DFT results

With transition-state theory on rev-vdW-DF2//r²SCAN+rVV10, we obtain for the reaction O-H* + Ru(EtCp)2 → O-Ru(EtCp)* + EtCpH (Ru(EtCp)2 = bis(ethylcyclopentadienyl)ruthenium) on aminated m-HfO2(001) with 3.8 bridging NH2/nm² and 3.8 bridging OH/nm² (1.06 nm² cell, gas at 10 Pa) (remark: not checked against measurements; the slab has a lower form) a Arrhenius activation energy of desorption of the gaseous product (250 °C) of 0.67 eV and a log10 of the rate constant of desorption of the gaseous product in s⁻¹ (250 °C) of 12.1.